* monoclinic HfO2 [#14], tantalum–lutetium defect pair (Ta_{Hf}–Lu_{Hf}), lowest-energy configuration for each charge state: HSE06 (remark: the supercell may bias an open shell's anisotropy; not checked against measurements) change in formation energy at a hydrostatic volume change of -1.5% (charge +1, Fermi level at the valence band top) 22 meV, change in formation energy at a hydrostatic volume change of +1.5% (charge +1, Fermi level at the valence band top) -46 meV, change in formation energy at -2% biaxial strain in the (001) plane (charge +1, Fermi level at the valence band top) 9 meV, change in formation energy at +2% biaxial strain in the (001) plane (charge +1, Fermi level at the valence band top) -89 meV, change in formation energy at -1% strain under uniaxial stress along [100] (charge +1, Fermi level at the valence band top) -2 meV, change in formation energy at +1% strain under uniaxial stress along [100] (charge +1, Fermi level at the valence band top) -8 meV
* zinc-blende GaAs [#216], hydrogen–vacancy defect pair (H_{i}–Va_{Ga}), lowest-energy configuration for each charge state: HSE06 change in formation energy at a hydrostatic volume change of -1.5% (charge -1, Fermi level at the valence band top) -50 meV, change in formation energy at a hydrostatic volume change of +1.5% (charge -1, Fermi level at the valence band top) 32 meV, change in formation energy at -2% biaxial strain in the (001) plane in the most favourable orientation (charge -1, Fermi level at the valence band top) -260 meV, change in formation energy at +2% biaxial strain in the (001) plane in the most favourable orientation (charge -1, Fermi level at the valence band top) -151 meV, change in formation energy at -1% strain under uniaxial stress along [110] in the most favourable orientation (charge -1, Fermi level at the valence band top) -107 meV, change in formation energy at +1% strain under uniaxial stress along [110] in the most favourable orientation (charge -1, Fermi level at the valence band top) -47 meV